compound	system	functional	remark	result
initially clean monoclinic HfO2(-111) with 5.3 S per nm² substituted for O	recoil ejection of HfS from the surface, kick along the outward normal to the group HfS as a whole with ligands that it shared with its neighbours, which has 3 Hf-O, 2 Hf-S and 1 S-Hf bonds to the surface and whose Hf lies 1.44 Å below the highest atom, 1.31 nm² cell at 0 K	r2SCAN molecular dynamics	not checked against measurements; may be off, as the trajectory didn't conserve energy well; it passes close to another atom; the threshold for a recoil of one of its atoms alone could be quite different	recoil energy threshold for removal of Hf as HfS2 18.8 eV
initially clean Cu(111) surface with O at a coverage of 9.1 × 10¹⁴ cm⁻²	recoil ejection of CuO from the surface, kick along the outward normal to the group CuO as a whole with ligands that it shared with its neighbours, which has 6 Cu-Cu, 1 Cu-O and 2 O-Cu bonds to the surface and whose Cu lies 0.75 Å below the highest atom, 0.66 nm² cell at 0 K	r2SCAN molecular dynamics	this method missed its lab check on differences between elements' cohesive energies; may be off, as the trajectory didn't conserve energy well; the threshold for a recoil of one of its atoms alone could be quite different	threshold recoil energy 10.6 eV; threshold recoil energy divided by the unrelaxed removal energy 1.38
dimerized Ge(100) (2×1) with a single Cl chemisorbed on every dimer atom	recoil ejection of GeCl from the surface, kick 50° from the outward normal at a random open azimuth to the group GeCl as a whole, which has 3 Ge-Ge bonds to the surface and whose Ge lies 2.03 Å below the highest atom, 1.28 nm² cell at 0 K	r2SCAN molecular dynamics	this method missed its lab check on differences between elements' cohesive energies; it passes close to another atom; a weaker kick sends it skimming sideways, and might free it in the end; the threshold for a recoil of one of its atoms alone could be quite different	threshold recoil energy 9.98 eV; threshold recoil energy divided by the unrelaxed removal energy 2.07
initially bare cubic TaN(100), then modified (N replaced by O: 7.8 per nm²)	recoil ejection of O from the surface, kick along the outward normal to the O atom, which has 2 O-Ta bonds to the surface and is outermost, 0.77 nm² cell at 0 K	r2SCAN molecular dynamics	not checked against measurements	threshold recoil energy 9.03 eV; threshold recoil energy divided by the unrelaxed removal energy 1.04
rearranged form of amorphous SiO2 with free OH, then modified (added HF: 0.7 per nm²)	recoil ejection of F from the surface, kick along the outward normal to the F atom, which has 1 F-Si bond to the surface and is outermost, 1.45 nm² cell at 0 K	r2SCAN molecular dynamics	not checked against measurements; a learned potential made the glass	threshold recoil energy 8.28 eV; threshold recoil energy divided by the unrelaxed removal energy 1.17